Computed values

[r2SCAN meta-GGA] MgCdHg₃Te₅(010) surface in Imm2, 4.6 Å film: electron affinity χ = 3.7 eV
[HSE06 hybrid DFT] RbLaSe₂(112̄0) surface in R3̄m, 13.2 Å film: electron affinity χ = 2.0 eV